Computed values

Crystal	Symmetry	Functional	Result
tetragonal Mg2NbNi9	P4/mmm, tetragonal	DFT (r2SCAN)	stiffness coefficient c11 249 GPa; stiffness coefficient c12 134 GPa; stiffness coefficient c13 137 GPa; stiffness coefficient c33 234 GPa; stiffness coefficient c44 124 GPa; stiffness coefficient c66 126 GPa
Ti2RuRh	P4/mmm	DFT (r2SCAN)	E_form -0.81 eV/atom
monoclinic Ca2MoO6Ta	P21/c, monoclinic	r2SCAN+U	ΔE to next VB (same spin) 0.16 eV
La5Sc2Mg	I4mm	DFT (r2SCAN)	E_form 0.05 eV/atom